hexagonal Hf3Ir2RhAl3 (#189) by GGA-PBEsol => lowest q = 0 optical phonon frequency ν_opt (minus sign if imaginary) 100.6 1/cm
monoclinic Fe6Ga2Al (#12) by SevenNet-l3i5 (machine-learned potential) => lowest q = 0 optical phonon frequency ν_opt (minus sign if imaginary) -28.41 1/cm
hexagonal Nb2CoAl3 (#194) by GGA-PBEsol => lowest q = 0 optical phonon frequency ν_opt (minus sign if imaginary) 100.0 1/cm
BaBi2F12 (P-1) by SevenNet-l3i5+D3(BJ) (machine-learned potential) => lowest q = 0 optical phonon frequency ν_opt (minus sign if imaginary) 43.20 1/cm
monoclinic Y6AuAg5 (#10) by PET-OMat-S (machine-learned potential) => lowest q = 0 optical phonon frequency ν_opt (minus sign if imaginary) 36.29 1/cm
tetragonal NaAlI4 (#82) by PET-OMAD-S (machine-learned potential) (remark: doubtful: it relaxed to a cell whose proportions differ from the given one's by over 8%) => lowest q = 0 optical phonon frequency ν_opt (minus sign if imaginary) 42.73 1/cm
monoclinic BaAu4As2 (#12) by MACE-MPA-0 (machine-learned potential) => lowest q = 0 optical phonon frequency ν_opt (minus sign if imaginary) 34.04 1/cm
Fe2Pt3Ni (P4/mmm) by GGA-PBEsol => lowest q = 0 optical phonon frequency ν_opt (minus sign if imaginary) 68.47 1/cm